{"compound": "BH2 adsorbed on Mo(321) precovered with 3.0 (CH3)3CN per nm²", "system": "1.67 nm² cell", "method": "rev-vdW-DF2", "remark": "the layer rearranges into a lower form than its reference; the search may have missed a lower arrangement of the layer", "net Bader charge on the adsorbate [e]": -0.81, "work function change on adsorption [eV]": 0.01, "highest harmonic wavenumber of the adsorbate [cm-1]": 1856}
{"compound": "Cu(Me-amd) adsorbed on Al-terminated θ-CuAl2(001) precovered with 2.7 CH3CH(CH2)CH3 per nm²", "system": "1.46 nm² cell, Me-amd: N,N'-dimethylacetamidinate", "method": "rev-vdW-DF2", "remark": "the surface itself rearranges; the search may have missed a lower arrangement of the layer", "net Bader charge on the adsorbate [e]": -1.50, "work function change on adsorption [eV]": -0.41, "highest harmonic wavenumber of the adsorbate [cm-1]": 3075}
{"compound": "Si-terminated IrSi(011) (axes b < a < c) precovered with 8.9 CH3 per nm² with adsorbed atomic H", "system": "A = 1.57 nm²", "method": "rev-vdW-DF2", "remark": "the layer has a lower arrangement that the search missed", "net Bader charge on the adsorbate [e]": -0.09, "work function change on adsorption [eV]": -0.03, "highest harmonic wavenumber of the adsorbate [cm-1]": 2146}
{"compound": "IrCl3 adsorbed on Ir(111) already carrying 7.8 CO adsorbates per square nanometre", "system": "A = 1.03 nm²", "method": "rev-vdW-DF2", "remark": "the layer rearranges into a higher form than its reference, and a lower one may exist", "net Bader charge on the adsorbate [e]": -0.43, "work function change on adsorption [eV]": 0.16, "highest harmonic wavenumber of the adsorbate [cm-1]": 353}
{"compound": "SiH2N(C(CH3)(NCH3))(CH3) adsorbed on Co/Si-terminated CoSi2(110)", "method": "rev-vdW-DF2", "net Bader charge on the adsorbate [e]": -1.09, "work function change on adsorption (one adsorbate per 1.21 nm²) [eV]": -0.78, "highest harmonic wavenumber of the adsorbate [cm-1]": 3002}
{"compound": "adsorbed PH3 on a hydroxylated α-Al2O3(0001) slab with 5.1 terminal OH and 5.1 bridging OH per square nanometre", "system": "associative (non-dissociative) adsorption at 0.73 nm⁻²", "method": "r2SCAN+rVV10", "net Bader charge on the adsorbate [e]": 0.06, "vacuum level shift on adsorption [eV]": -0.23}
{"compound": "Ta(CH3)2(NH)Cl2 adsorbed on N-terminated ε-TaN(10-11)", "method": "rev-vdW-DF2", "remark": "some starts fell apart, so it may be short-lived", "net Bader charge on the adsorbate [e]": -1.03, "work function change on adsorption (one adsorbate per 1.12 nm²) [eV]": 0.31, "highest harmonic wavenumber of the adsorbate [cm-1]": 3242}
{"compound": "COOH adsorbed on Ru(10-15) already carrying 8.9 CO adsorbates per square nanometre", "system": "A = 1.35 nm²", "method": "rev-vdW-DF2", "remark": "the layer rearranges into a higher form than its reference, and a lower one may exist; the search may have missed a lower arrangement of the layer", "net Bader charge on the adsorbate [e]": -0.30, "work function change on adsorption [eV]": -0.48, "highest harmonic wavenumber of the adsorbate [cm-1]": 3495}
{"compound": "Si2Cl6 adsorbed on Si-terminated NiSi2(111) precovered with 7.8 Cl per nm²", "system": "1.15 nm² cell", "method": "rev-vdW-DF2", "net Bader charge on the adsorbate [e]": 0.01, "work function change on adsorption [eV]": -0.01, "highest harmonic wavenumber of the adsorbate [cm-1]": 584}
{"compound": "AlH(CH3)2I adsorbed on η2-CuAl(001) terminated by Al and Cu (axes b < c < a)", "method": "rev-vdW-DF2", "net Bader charge on the adsorbate [e]": -0.82, "work function change on adsorption (one adsorbate per 1.23 nm²) [eV]": 0.12, "highest harmonic wavenumber of the adsorbate [cm-1]": 3009}
{"compound": "SiHCl2 on Ni/Si-terminated NiSi(111) in the presence of preadsorbed CO (8.6 × 10¹⁴ cm⁻²)", "system": "A = 1.16 nm²", "method": "rev-vdW-DF2", "remark": "the layer rearranges into a higher form than its reference, and a lower one may exist", "net Bader charge on the adsorbate [e]": 0.01, "work function change on adsorption [eV]": 0.01, "highest harmonic wavenumber of the adsorbate [cm-1]": 2209}
{"compound": "H2O(ads) on Rh(111) with an initial EtCp coverage of 1.9 per nm²", "system": "A = 1.57 nm²", "method": "rev-vdW-DF2", "net Bader charge on the adsorbate [e]": -0.07, "work function change on adsorption [eV]": 0.11, "highest harmonic wavenumber of the adsorbate [cm-1]": 3701}
{"compound": "Al(Me-amd)Cl adsorbed on Al/Ru-terminated RuAl(110)", "system": "Me-amd: N,N'-dimethylacetamidinate", "method": "rev-vdW-DF2", "net Bader charge on the adsorbate [e]": 0.54, "work function change on adsorption (one adsorbate per 1.01 nm²) [eV]": -0.62, "highest harmonic wavenumber of the adsorbate [cm-1]": 3047}
{"compound": "Co(tmeda)Cl2 adsorbed on Co/Si-terminated CoSi(100) precovered with 6.4 Cl per nm²", "system": "1.56 nm² cell, tmeda: tetramethylethylenediamine", "method": "rev-vdW-DF2", "net Bader charge on the adsorbate [e]": 0.25, "work function change on adsorption [eV]": -1.91, "highest harmonic wavenumber of the adsorbate [cm-1]": 3060}